First-principles data

compound  symmetry  theory  result
indium gallium aluminum arsenide In₃GaAl₂As₆  Pm  r2SCAN meta-GGA  density 4.971 g/cm^3; mean nearest-neighbour (NN) spacing 2.497 Å; cell length a 7.209 Å; lattice parameter b 4.165 Å; lattice constant c 10.21 Å; conventional unit-cell parameter β 90.04 deg
Pt2TeSe3  P2/m  PBE+D3(BJ)  density 9.990 g/cm^3; mean nearest-neighbour (NN) spacing 2.555 Å; cell length a 6.659 Å; lattice parameter b 3.848 Å; lattice constant c 9.792 Å; conventional unit-cell parameter β 90.89 deg
Sn₂Ge₂S₃Te  Pm  rev-vdW-DF2  density 5.058 g/cm^3; mean nearest-neighbour (NN) spacing 2.577 Å; cell length a 4.648 Å; lattice parameter b 3.938 Å; lattice constant c 10.88 Å; conventional unit-cell parameter β 90.94 deg
Na2TaNbO6  R3  DFT (PBEsol)  density 5.805 g/cm^3; mean nearest-neighbour (NN) spacing 2.021 Å; cell length a 5.495 Å; lattice constant c 13.65 Å; average nearest-neighbor distance around Na (CN = 6) 2.509 Å
CsKLiLaCl₆  I4̄m2  DFT (PBE)  density 2.841 g/cm^3; mean nearest-neighbour (NN) spacing 2.859 Å; average nearest-neighbor distance around Cs (CN = 12) 3.800 Å; average nearest-neighbor distance around K (CN = 12) 3.800 Å
gallium bismuth antimonide Ga₄Bi₃Sb  I4mm  DFT (PBE)  density 7.846 g/cm^3; mean nearest-neighbour (NN) spacing 2.905 Å; cell length a 6.576 Å; lattice constant c 10.06 Å; average nearest-neighbor distance around Bi (CN = 4) 2.956 Å; average nearest-neighbor distance around Sb (CN = 4) 2.875 Å
lithium silver bismuth iodide LiAgBi₂I₈  C2/m  r2SCAN meta-GGA  density 5.395 g/cm^3; mean nearest-neighbour (NN) spacing 3.050 Å; cell length a 15.09 Å; lattice parameter b 8.840 Å; lattice constant c 8.648 Å; conventional unit-cell parameter β 124.3 deg
SiCO₄  C222₁  DFT (PBEsol)  density 2.836 g/cm^3; mean nearest-neighbour (NN) spacing 1.423 Å; cell length a 6.254 Å; lattice parameter b 6.260 Å; lattice constant c 6.227 Å; average nearest-neighbor distance around Si (CN = 4) 1.633 Å
LiAlSiGeO6  C2  DFT (PBE)  density 3.629 g/cm^3; mean nearest-neighbour (NN) spacing 1.736 Å; cell length a 9.864 Å; lattice parameter b 8.504 Å; lattice constant c 5.382 Å; conventional unit-cell parameter β 110.8 deg
W₂MoSi₅Ge  C2  DFT-LDA  density 9.383 g/cm^3; mean nearest-neighbour (NN) spacing 2.546 Å; cell length a 4.585 Å; lattice parameter b 7.934 Å; lattice constant c 6.585 Å; conventional unit-cell parameter β 90.26 deg
niobium tantalum oxide NbTa₃O₈  C2/m  DFT (PBEsol)  density 9.049 g/cm^3; mean nearest-neighbour (NN) spacing 2.010 Å; cell length a 9.881 Å; lattice parameter b 5.739 Å; lattice constant c 4.943 Å; conventional unit-cell parameter β 90.02 deg
Ba4I5Cl3  Pm  DFT-LDA  density 5.144 g/cm^3; mean nearest-neighbour (NN) spacing 3.185 Å; cell length a 8.379 Å; lattice parameter b 4.952 Å; lattice constant c 10.11 Å; conventional unit-cell parameter β 96.80 deg
Pt3Pd3Si2Ge  P-6  DFT (PBEsol)  density 13.19 g/cm^3; mean nearest-neighbour (NN) spacing 2.470 Å; cell length a 6.486 Å; lattice constant c 3.570 Å; average nearest-neighbor distance around Si (CN = 9) 2.523 Å; average nearest-neighbor distance around Ge (CN = 9) 2.638 Å
HfTiNb₄Mn₂P₄  Pm  DFT (PBEsol)  density 8.067 g/cm^3; mean nearest-neighbour (NN) spacing 2.449 Å; cell length a 6.448 Å; lattice parameter b 3.446 Å; lattice constant c 7.704 Å; conventional unit-cell parameter β 90.41 deg
Pd₄Te₅S₃  R3  DFT (PBE)  density 7.169 g/cm^3; mean nearest-neighbour (NN) spacing 2.571 Å; cell length a 9.149 Å; lattice constant c 11.12 Å; average nearest-neighbor distance around Te (CN = 4) 2.707 Å; average nearest-neighbor distance around S (CN = 4) 2.602 Å
W₃SiC₄  P4̄3m  DFT (PBEsol)  density 10.72 g/cm^3; mean nearest-neighbour (NN) spacing 1.934 Å; cell length a 4.598 Å; average nearest-neighbor distance around Si (CN = 4) 1.874 Å; average nearest-neighbor distance around W (CN = 4) 2.033 Å
CdAsSe₃  R3̄  r2SCAN+D3(BJ)  density 5.473 g/cm^3; mean nearest-neighbour (NN) spacing 2.412 Å; cell length a 6.610 Å; lattice constant c 20.41 Å; average nearest-neighbor distance around As (CN = 4) 2.347 Å
Sc₄Sb₃AsSe₈Te₄  R3m  r2SCAN+D3(BJ)  density 5.493 g/cm^3; mean nearest-neighbour (NN) spacing 2.741 Å; cell length a 7.972 Å; lattice constant c 29.04 Å; average nearest-neighbor distance around Sb (CN = 6) 2.903 Å; average nearest-neighbor distance around As (CN = 6) 2.839 Å
B4Ge  Cm  DFT (PBEsol)  density 3.896 g/cm^3; mean nearest-neighbour (NN) spacing 1.782 Å; cell length a 8.908 Å; lattice parameter b 6.551 Å; lattice constant c 5.714 Å; conventional unit-cell parameter β 117.3 deg
Nb₂SiC  P4/mmm  DFT (PBE)  density 6.619 g/cm^3; mean nearest-neighbour (NN) spacing 2.417 Å; average nearest-neighbor distance around C (CN = 6) 2.420 Å; average nearest-neighbor distance around Si (CN = 6) 2.420 Å
Si6Sn5Ge  Cm  DFT (PBEsol)  density 4.473 g/cm^3; mean nearest-neighbour (NN) spacing 2.456 Å; cell length a 13.84 Å; lattice parameter b 4.182 Å; lattice constant c 11.83 Å; conventional unit-cell parameter β 115.2 deg
titanium tin oxide TiSn₃O₈  P3m1  r2SCAN meta-GGA  density 2.660 g/cm^3; mean nearest-neighbour (NN) spacing 1.865 Å; cell length a 6.175 Å; lattice constant c 10.06 Å; average nearest-neighbor distance around Sn (CN = 4) 1.917 Å
Bi3Sb  Fm-3m  DFT (PBEsol)  density 10.70 g/cm^3; mean nearest-neighbour (NN) spacing 3.355 Å; cell length a 7.747 Å; average nearest-neighbor distance around Sb (CN = 8) 3.355 Å; average nearest-neighbor distance around Bi (CN = 8) 3.355 Å
lanthanum bismuth gallium bromide La₂BiGaBr₃  P4/mmm  r2SCAN meta-GGA  density 5.553 g/cm^3; mean nearest-neighbour (NN) spacing 2.992 Å; cell length a 6.339 Å; lattice constant c 5.924 Å; average nearest-neighbor distance around La (CN = 6) 3.100 Å; average nearest-neighbor distance around Bi (CN = 6) 3.100 Å